When an O atom (bonded to 1 In and 2 Ga; 3.48 Å from the defect) at interstitial H (charge +1; as a hydroxyl; nearest metals Zn at 2.4 Å, In at 2.6 Å, Zn at 2.8 Å, Ga at 3.2 Å and Ga at 3.4 Å) in amorphous In-Ga-Zn oxide (In:Ga:Zn = 3:2:1) is calculated with LAK on r2SCAN geometries (remark: such values missed their lab check; a learned potential made the glass), the C_Q (e²qQ/h) of ¹⁷O is 5.83 MHz.
We ran LAK on r2SCAN geometries on an O atom (bonded to 2 Ga and 1 Zn; 3.35 Å from the defect) at an O vacancy (charge +2; the missing O was bonded to 1 Ga and 2 Zn; nearest metals Zn at 2.5 Å, Zn at 2.5 Å, Ga at 2.8 Å, Ga at 3.1 Å and Ga at 3.4 Å) in gallium zinc oxide (amorphous, 1 Ga per 1 Zn) (remark: such values missed their lab check; a learned potential made the glass; includes a lasting rearrangement of the glass) and found that its C_Q (e²qQ/h) of ¹⁷O is 3.52 MHz.
When an O atom (bonded to 1 Ga and 3 Zn; 2.87 Å from the defect) at an O vacancy (charge 0; the missing O was bonded to 2 Ga and 2 Zn; nearest metals Ga at 1.5 Å, Ga at 1.6 Å, Zn at 2.5 Å, Zn at 2.8 Å and Zn at 3.3 Å) in amorphous oxide with a metal composition of In:Ga:Zn = 1:1:4 is calculated with LAK on r2SCAN geometries (remark: such values missed their lab check; a learned potential made the glass; includes a lasting rearrangement of the glass), the C_Q (e²qQ/h) of ¹⁷O is 1.13 MHz.
We ran LAK on r2SCAN geometries on an O atom (bonded to 3 In; 3.76 Å from the defect) at interstitial H (charge -1; as H on metal; nearest metals In at 1.9 Å, In at 2.1 Å, In at 2.9 Å, In at 3.3 Å and In at 3.4 Å) in amorphous In2O3 (remark: such values missed their lab check; a learned potential made the glass; usually not the lowest form at this charge) and found that its C_Q (e²qQ/h) of ¹⁷O is 4.37 MHz.
When an O atom (bonded to 4 In; 3.17 Å from the defect) at an O vacancy holding one H (charge +1; as H on metal; the missing O was bonded to 3 In and 1 Zn; nearest metals In at 2.2 Å, In at 2.3 Å, Zn at 2.7 Å, In at 2.7 Å and Zn at 3.6 Å) in amorphous oxide with a metal composition of In:Ga:Zn = 10:1:1 is calculated with HSE06 on r2SCAN geometries (remark: such values missed their lab check; a learned potential made the glass), the C_Q (e²qQ/h) of ¹⁷O is 2.92 MHz.
When an O atom (bonded to 2 In and 2 Zn; 3.86 Å from the defect) at interstitial H (charge -1; as H on metal; nearest metals Zn at 1.9 Å, In at 1.9 Å, In at 2.1 Å, In at 3.1 Å and In at 3.2 Å) in amorphous In-Ga-Zn oxide (In:Ga:Zn = 3:1:1) is calculated with LAK on r2SCAN geometries (remark: such values missed their lab check; a learned potential made the glass; usually not the lowest form at this charge; includes a lasting rearrangement of the glass), the C_Q (e²qQ/h) of ¹⁷O is 1.50 MHz.
We ran LAK on r2SCAN geometries on an O atom (bonded to 3 Ga; 3.18 Å from the defect) at interstitial H (charge +1; as a hydroxyl; nearest metals Ga at 2.4 Å, Ga at 2.5 Å, Ga at 2.9 Å, Ga at 3.1 Å and Zn at 3.3 Å) in gallium zinc oxide (amorphous, 5 Ga per 1 Zn) (remark: such values missed their lab check; a learned potential made the glass) and found that its C_Q (e²qQ/h) of ¹⁷O is 4.27 MHz.
We ran HSE06 on r2SCAN geometries on an O atom (bonded to 4 In; 3.94 Å from the defect) at an O vacancy (charge 0; the missing O was bonded to 3 In; nearest metals In at 1.8 Å, In at 1.9 Å, In at 2.2 Å, Zn at 3.4 Å and Zn at 3.5 Å) in indium zinc oxide (amorphous, 5 In per 1 Zn) (remark: such values missed their lab check; a learned potential made the glass; it may ionize in a larger cell; includes a lasting rearrangement of the glass) and found that its C_Q (e²qQ/h) of ¹⁷O is -3.07 MHz.
When an O atom (bonded to 3 Ga; 2.96 Å from the defect) at an O vacancy with one H 2.5 Å away (charge +1; as H on metal; the missing O was bonded to 3 Ga; the metals nearest to the vacant site are Ga at 1.8 Å, Ga at 2.2 Å, Ga at 2.3 Å, Zn at 2.8 Å and Ga at 3.1 Å) in amorphous In-Ga-Zn oxide (In:Ga:Zn = 1:4:1) is calculated with DFT (r2SCAN) (remark: such values missed their lab check; a learned potential made the glass), the C_Q (e²qQ/h) of ¹⁷O is 6.34 MHz and the η (EFG) is 0.45.
When an O atom (bonded to 2 In and 3 Zn; to 2 In and 2 Zn without the defect; 3.10 Å from the defect) at interstitial H (charge +1; as a hydroxyl; nearest metals In at 2.6 Å, In at 2.7 Å, In at 2.8 Å, Zn at 3.0 Å and In at 3.1 Å) in amorphous In-Zn oxide (In:Zn = 1:1) is calculated with HSE06 on r2SCAN geometries (remark: such values missed their lab check; a learned potential made the glass), the C_Q (e²qQ/h) of ¹⁷O is 0.96 MHz.
We ran LAK on r2SCAN geometries on an O atom (bonded to 1 In and 3 Zn; 2.90 Å from the defect) at an O vacancy with one H 4.2 Å away (charge -1; as H on metal; the missing O was bonded to 2 In and 2 Zn; the metals nearest to the vacant site are In at 1.6 Å, Zn at 2.0 Å, Zn at 2.5 Å, In at 3.1 Å and Zn at 3.3 Å) in indium zinc oxide (amorphous, 1 In per 2 Zn) (remark: such values missed their lab check; a learned potential made the glass; it may ionize in a larger cell; metals trap two of the electrons, and in HSE06 such forms are almost never as stable as charge +1) and found that its C_Q (e²qQ/h) of ¹⁷O is 3.50 MHz.
When an O atom (neighbours Ga at 1.86 Å (which has 4 O), Ga at 2.03 Å (4 O), Zn at 2.03 Å (5 O), Zn at 2.07 Å (5 O); 3.77 Å from the defect) at an O vacancy with one H 3.6 Å away (charge -1; as H on metal; the missing O was bonded to 2 Ga and 1 Zn; the metals nearest to the vacant site are Ga at 1.5 Å, Ga at 1.6 Å, Zn at 2.1 Å, Ga at 3.2 Å and Ga at 3.2 Å) in amorphous Ga-Zn oxide (Ga:Zn = 2:1) is calculated with LAK on r2SCAN geometries (remark: such values missed their lab check; a learned potential made the glass; metals trap two of the electrons; includes a lasting rearrangement of the glass; the sign means little, as η is near 1), the C_Q (e²qQ/h) of ¹⁷O is 2.61 MHz and the η (EFG) is 0.98.
We ran HSE06 on r2SCAN geometries on an O atom (bonded to 1 In and 2 Ga; 3.33 Å from the defect) at interstitial H (charge +1; as a hydroxyl; nearest metals Ga at 2.4 Å, Ga at 2.5 Å, In at 2.6 Å, Ga at 2.9 Å and In at 3.3 Å) in indium gallium oxide (amorphous, 1 In per 2 Ga) (remark: such values missed their lab check; a learned potential made the glass; includes a lasting rearrangement of the glass) and found that its C_Q (e²qQ/h) of ¹⁷O is 5.78 MHz.
When an O atom (bonded to 2 In and 1 Ga at 1.85 to 2.12 Å) in indium gallium oxide (amorphous, 2 In per 1 Ga) (non-defective cell, melt-quench realization 8) is calculated with r2SCAN with semicore states (remark: such values missed their lab check; a learned potential made the glass), the C_Q (e²qQ/h) of ¹⁷O is 5.90 MHz.
We ran HSE06 on r2SCAN geometries on an O atom (bonded to 2 Ga and 1 Zn; 3.16 Å from the defect) at an O vacancy (charge 0; the missing O was bonded to 2 Ga and 1 Zn; nearest metals Zn at 1.5 Å, Ga at 1.8 Å, Ga at 2.1 Å, Zn at 3.1 Å and Zn at 3.3 Å) in amorphous oxide with a metal composition of In:Ga:Zn = 1:1:2 (remark: such values missed their lab check; a learned potential made the glass; includes a lasting rearrangement of the glass) and found that its C_Q (e²qQ/h) of ¹⁷O is 4.92 MHz.
We ran LAK on r2SCAN geometries on an O atom (bonded to 1 Ga and 3 Zn; 3.43 Å from the defect) at interstitial H (charge -1; as a hydroxyl; nearest metals Zn at 2.6 Å, In at 2.6 Å, Ga at 2.6 Å, Zn at 2.6 Å and Ga at 2.7 Å) in amorphous oxide with a metal composition of In:Ga:Zn = 5:1:3 (remark: such values missed their lab check; a learned potential made the glass; it may ionize in a larger cell; metals trap two of the electrons, and in HSE06 such forms are almost never as stable as charge +1; includes a lasting rearrangement of the glass) and found that its C_Q (e²qQ/h) of ¹⁷O is 3.00 MHz.
We ran LAK on r2SCAN geometries on an O atom (neighbours Ga at 1.85 Å (which has 4 O), Ga at 1.90 Å (5 O), In at 2.10 Å (6 O); 2.37 Å from the defect) at an O vacancy (charge +2; the missing O was bonded to 1 In and 2 Ga; nearest metals In at 2.3 Å, Ga at 2.5 Å, Ga at 2.9 Å, Ga at 3.1 Å and Ga at 3.3 Å) in amorphous In-Ga oxide (In:Ga = 1:5) (remark: such values missed their lab check; a learned potential made the glass; includes a lasting rearrangement of the glass) and found that its C_Q (e²qQ/h) of ¹⁷O is 4.98 MHz and its η (EFG) is 0.80.
When an O atom (bonded to 1 Ga and 3 Zn; 3.11 Å from the defect) at interstitial H (charge +1; as a hydroxyl; nearest metals Ga at 2.4 Å, In at 2.6 Å, Zn at 2.9 Å, In at 3.1 Å and In at 3.2 Å) in amorphous oxide with a metal composition of In:Ga:Zn = 5:1:6 is calculated with HSE06 on r2SCAN geometries (remark: such values missed their lab check; a learned potential made the glass), the C_Q (e²qQ/h) of ¹⁷O is 1.93 MHz.
We ran LAK on r2SCAN geometries on an O atom (bonded to 4 In; 2.47 Å from the defect) at interstitial H (charge -1; as H on metal; nearest metals Ga at 1.6 Å, In at 2.8 Å, In at 3.1 Å, In at 3.3 Å and Ga at 3.3 Å) in amorphous oxide with a metal composition of In:Ga:Zn = 4:1:1 (remark: such values missed their lab check; a learned potential made the glass; usually not the lowest form at this charge) and found that its C_Q (e²qQ/h) of ¹⁷O is 2.84 MHz.
When an O atom (neighbours Ga at 1.85 Å (which has 4 O), In at 2.12 Å (5 O), In at 2.12 Å (4 O); 3.14 Å from the defect) at an O vacancy holding one H (charge +1; as H on metal; the missing O was bonded to 2 In and 1 Ga; nearest metals Ga at 1.9 Å, In at 2.3 Å, In at 2.3 Å, Zn at 3.0 Å and In at 3.7 Å) in amorphous oxide with a metal composition of In:Ga:Zn = 1:2:1 is calculated with LAK on r2SCAN geometries (remark: such values missed their lab check; a learned potential made the glass), the C_Q (e²qQ/h) of ¹⁷O is 5.96 MHz and the η (EFG) is 0.18.
We ran LAK on r2SCAN geometries on an O atom (bonded to 1 Ga and 2 Zn at 1.82 to 2.02 Å) in gallium zinc oxide (amorphous, 1 Ga per 2 Zn) (non-defective cell, melt-quench realization 3) (remark: such values missed their lab check; a learned potential made the glass) and found that its C_Q (e²qQ/h) of ¹⁷O is -4.73 MHz.
When an O atom (bonded to 3 Ga; 3.57 Å from the defect) at interstitial H (charge +1; as a hydroxyl; nearest metals Ga at 2.3 Å, Ga at 2.4 Å, Ga at 2.7 Å, Ga at 2.7 Å and Ga at 3.0 Å) in amorphous Ga2O3 is calculated with LAK on r2SCAN geometries (remark: such values missed their lab check; a learned potential made the glass), the C_Q (e²qQ/h) of ¹⁷O is 4.82 MHz.
When an O atom (bonded to 4 Zn; 2.77 Å from the defect) at an O vacancy (charge 0; the missing O was bonded to 4 Zn; nearest metals Zn at 1.7 Å, Zn at 1.8 Å, Zn at 1.9 Å, Zn at 2.1 Å and Zn at 3.2 Å) in amorphous In-Zn oxide (In:Zn = 1:5) is calculated with LAK on r2SCAN geometries (remark: such values missed their lab check; a learned potential made the glass; it may ionize in a larger cell), the C_Q (e²qQ/h) of ¹⁷O is -2.02 MHz.
We ran r2SCAN with semicore states on an O atom (bonded to 2 In and 1 Ga at 1.82 to 2.11 Å) in indium gallium oxide (amorphous, 1 In per 1 Ga) (non-defective cell, melt-quench realization 7) (remark: such values missed their lab check; a learned potential made the glass) and found that its C_Q (e²qQ/h) of ¹⁷O is 5.67 MHz.